Formula, Symmetry, System, Theory, Remark, ¹⁴N isotropic hyperfine coupling constant [MHz], Axial part b of the ¹⁴N hyperfine interaction (A∥ = a_iso + 2b) [MHz]
β-Si3N4, P6_3/m, "Cr dopant on a Si site (CrSi), charge 0, spin 1, about Cs symmetry, nucleus: N with 2 Si at 1.73 Å and 1 Cr at 1.79 Å, 1.79 Å from the atom with the most spin", r²SCAN on HSE06 geometries, in a test radical the isotropic part was over 25% off the all-electron value, -4.76, 0.56